Within DFT (r2SCAN), BaPdAlGa in R3m is found to have a density of states N(E) averaged over approximately EF ± 0.2 eV of 0.727 states/eV per atom, a ⟨vF⟩ of 3.870 10⁵ m/s, a polarization-averaged intraband plasma energy of 4.168 eV, a basal-plane Drude plasma energy ħω_p of 4.655 eV, a directionally averaged resistivity–mean free path product of 15.56 10⁻¹⁶ Ω m² and an in-plane ρλ product of 14.59 10⁻¹⁶ Ω m². Within DFT (r2SCAN), Nb4Se3S in P-6m2 (at 10 GPa) (remark: doubtful: the average over energy may be far from the value at the Fermi level itself, and can even change the other way) is found to have a density of states N(E) averaged over approximately EF ± 0.2 eV of 0.477 states/eV per atom. TiAl5 in C2/m was studied in hybrid DFT (HSE06), where its density of states N(E) averaged over approximately EF ± 0.2 eV equals 0.461 states/eV per atom. MgZrIrRh in F-43m was studied in TPSS, where its density of states N(E) averaged over approximately EF ± 0.2 eV equals 0.246 states/eV per atom and its ⟨vF⟩ equals 4.205 10⁵ m/s. Within HISS+SOC, VPd2Au in P4/mmm (+0.75% strain applied along the [100] axis) is found to have a density of states N(E) averaged over approximately EF ± 0.2 eV of 0.435 states/eV per atom, a ⟨vF⟩ of 6.309 10⁵ m/s, a strain-induced change in total energy of 0.275 meV per atom and a stress along the uniaxial loading direction (positive for tension) of 0.825 GPa. Within r2SCAN+rVV10, V3Fe in Pm-3n (under biaxial strain of -0.75% in the (001) plane) is found to have a density of states N(E) averaged over approximately EF ± 0.2 eV of 0.744 states/eV per atom, a strain-induced change in total energy of 2.111 meV per atom and a mean in-plane stress σ∥ (positive = tensile) of -3.809 GPa. BaAgAl6 in P4/mmm was studied in DFT (PBEsol), where its density of states N(E) averaged over approximately EF ± 0.2 eV equals 0.291 states/eV per atom, its Hill shear modulus equals 34.28 GPa, its Hill Young's modulus EH equals 87.38 GPa, its elastic stiffness constant C11 equals 108.8 GPa, its elastic stiffness constant C12 equals 24.56 GPa and its elastic stiffness constant C13 equals 49.36 GPa. Within HISS, RuCo3Al4 in P4/mmm is found to have a density of states N(E) averaged over approximately EF ± 0.2 eV of 0.145 states/eV per atom. RhPdCu6 in P4/mmm (using the RhNiCu6 cell parameters) was studied in hybrid DFT (HSE06) (remark: doubtful), where its density of states N(E) averaged over approximately EF ± 0.2 eV equals 0.360 states/eV per atom. Within OFR2, MgScZr2 in Pmm2 is found to have a density of states N(E) averaged over approximately EF ± 0.2 eV of 0.991 states/eV per atom and a ⟨vF⟩ of 2.312 10⁵ m/s. Ba2IrO4 in I4/mmm (+2.4% shear strain between [100] and [001]) was studied in DFT (r2SCAN), where its density of states N(E) averaged over approximately EF ± 0.2 eV equals 0.505 states/eV per atom, its strain-induced change in total energy equals 1.197 meV per atom and its shear stress τ equals 1.043 GPa. HfZrMoRh in P4mm (under 3 GPa pressure) was studied in DFT (r2SCAN), where its density of states N(E) averaged over approximately EF ± 0.2 eV equals 0.774 states/eV per atom and its ⟨vF⟩ equals 3.499 10⁵ m/s. AgLaPt in P4/nmm was studied in BLYP, where its density of states N(E) averaged over approximately EF ± 0.2 eV equals 0.453 states/eV per atom. ordered Sr0.5Ca0.5PtGe3 in Amm2 was studied in PBEsol+U+SOC, where its density of states N(E) averaged over approximately EF ± 0.2 eV equals 0.303 states/eV per atom. CaAgCdSi2 in I-4m2 was studied in mBEEF, where its density of states N(E) averaged over approximately EF ± 0.2 eV equals 0.179 states/eV per atom. IrAu3 in I4/mmm was studied in DFT (r2SCAN), where its density of states N(E) averaged over approximately EF ± 0.2 eV equals 1.017 states/eV per atom, its ⟨vF⟩ equals 2.715 10⁵ m/s, its polarization-averaged intraband plasma energy equals 4.212 eV, its basal-plane Drude plasma energy ħω_p equals 4.446 eV, its Drude plasma frequency for light polarized along c equals 3.699 eV and its directionally averaged resistivity–mean free path product equals 11.80 10⁻¹⁶ Ω m².